Simulation summary

Compound  Symmetry  System  Theory  Remark  Surface formation energy [J/m²]
Fe3NiAl4  P4/mmm  (102)-oriented surface  r²SCAN  -  1.87
TiAl2Si  I4/mmm  (001)-oriented surface  r²SCAN  -  1.61
Sc2SbS  Pnma  (101)-oriented surface  r²SCAN  -  0.95
LiIn2GaSb2Te2  P-4m2  (100)-oriented surface  r²SCAN+rVV10  may be polar  0.56
Ir8As8Te3Se5  P1  (001) surface  r²SCAN+rVV10  -  1.02
TaNiB2  Cmcm  (131)-oriented surface, no spin  GGA-PBEsol  -  2.77
SrAg2GeS4  P3221  (0001)-oriented surface  r²SCAN+rVV10  perhaps lowered by a distortion  0.52
OsBe4Ge  F-43m  (331)-oriented surface  r²SCAN  -  1.91
TiSi11N16  Pm  (10-1) surface  r²SCAN  -  2.37
La2InGe2  P4/mbm  (110)-oriented surface  r²SCAN+rVV10  -  1.06
TiNbAl2  I4/mmm  (213)-oriented surface  GGA-PBEsol  -  2.18
NiAs-type niobium monosulfide  -  (10-12)-oriented surface  r²SCAN  -  0.79
Cs3K3Ge4O  P63mc  (11-20)-oriented surface  r²SCAN  -  0.21
Mg6PdHf5Br36  P321  (10-12) surface  r²SCAN  -  0.11
Ni4Al3Ge  Im-3m  (110)-oriented surface, no spin  r²SCAN  -  1.41
Li2Cu2HgZnSn2S8  P-4  (111) surface  r²SCAN  may be polar  0.58
PdRuIr2Te8  P-1  (001) surface  r²SCAN+rVV10  -  0.71
Cd12Zn3InNTe15  R3m  (11-20)-oriented surface  r²SCAN  -  0.27
α-tin(II) sulfide  -  (201)-oriented surface  r²SCAN+rVV10  -  0.32
NiGa16Sn7O40  Pmm2  (101)-oriented surface, no spin  GGA-PBEsol  -  0.96
B2 RuGa  -  (110)-oriented surface  r²SCAN  -  1.89
LiMgSb  P42/mmc  (203)-oriented surface  r²SCAN+rVV10  -  0.58
NaSr4O4F  I4/m  (100)-oriented surface  r²SCAN  -  0.70
Ni16Pt15AuGe7Si24B  P1  (001) surface, no spin  r²SCAN  -  1.12